First-principles data

| Formula | Symmetry | System | Method | Remark | Result |
|---|---|---|---|---|---|
| monoclinic HfO2 | P21/c | La on Hf's site next to interstitial Cu, net spin 1 μB at charge +1 and 0 μB at charge 0 | DD-r2SCAN + one-dimensional multiphonon theory with HSE06 coupling | one vibration describes it poorly; other routes probably dominate; such values missed their lab check badly, and real capture can be far faster | direct multiphonon electron capture cross-section at 300 K, charge state +1 2.7e-24 cm² |
| the reaction CH3CH2OH* → CH3CHOH* + H* on Ir(111) precovered with 1.9 (Cp) per nm² | - | 1.61 nm² cell | harmonic transition-state theory on rev-vdW-DF2 | this method missed its lab check on clean surfaces' barriers; the layer has a lower arrangement that the search missed | log₁₀ of the forward rate constant k_f (s⁻¹) at 200 °C 6.8; log₁₀ of the forward rate constant k_f (s⁻¹) at 300 °C 7.8; log₁₀ of the forward rate constant k_f (s⁻¹) at 400 °C 8.6; log₁₀(k_−1/s⁻¹), reverse step, per site with θ = 1 for each reacting adsorbate, T = 300 °C 5.8 |